Calculated properties

RhPTe (Pbca), temperature: 600, bands: hse06, doping: 21; Boltzmann transport with scattering in proportion to the density of states (r2SCAN's bands fitted to HSE06's, with spin-orbit coupling); Seebeck coefficient with 10²¹ electrons per cm³ at 600 K, with scattering in proportion to the density of states -26 μV/K; Seebeck coefficient with 10²¹ holes per cm³ at 600 K, with scattering in proportion to the density of states 3 μV/K
LiCuSc2O2Se2 (P-4m2), temperature: 600, bands: hse06, doping: 21; Boltzmann transport with scattering in proportion to the density of states (r2SCAN's bands fitted to HSE06's, with spin-orbit coupling); Seebeck coefficient with 10²¹ electrons per cm³ at 600 K, with scattering in proportion to the density of states -120 μV/K; Seebeck coefficient with 10²¹ holes per cm³ at 600 K, with scattering in proportion to the density of states 120 μV/K
Li3Hf5Co3Ni2Ge5 (C2), temperature: 600, bands: hse06, doping: 21; Boltzmann transport with scattering in proportion to the density of states (r2SCAN's bands fitted to HSE06's, with spin-orbit coupling); Seebeck coefficient with 10²¹ electrons per cm³ at 600 K, with scattering in proportion to the density of states -86 μV/K; Seebeck coefficient with 10²¹ holes per cm³ at 600 K, with scattering in proportion to the density of states 138 μV/K
orthorhombic FeS2, temperature: 600, doping: 21; scattering in proportion to the density of states in r2SCAN with spin-orbit coupling; Seebeck coefficient with 10²¹ electrons per cm³ at 600 K, with scattering in proportion to the density of states -176 μV/K; Seebeck coefficient with 10²¹ holes per cm³ at 600 K, with scattering in proportion to the density of states 83 μV/K